1. Na2Li2Ta3NbTe8 (Cm): DFT (PBEsol) (remark: doubtful) directionally averaged hole effective mass (harmonic mean) 0.927 m0
2. CsKPb2Br6 (Amm2, No. 38): DFT (PBEsol) directionally averaged hole effective mass (harmonic mean) 0.659 m0, G_Hill 7.06 GPa, VRH-averaged elastic modulus E 18.72 GPa, maximum phonon frequency at Γ (simulation cell) 146.3 cm^-1, CsPbBr3–KPbBr3 mixing energy (Cmcm endmembers as reference) 1.037 meV/atom, Poisson's ratio from the Hill-averaged bulk and shear moduli 0.326
3. YAgPb2S4 (P2/m, No. 10): DFT (r2SCAN) (remark: doubtful) directionally averaged hole effective mass (harmonic mean) 0.433 m0
4. MgGa2S2Se2 (P1, No. 1): TASK directionally averaged hole effective mass (harmonic mean) 0.935 m0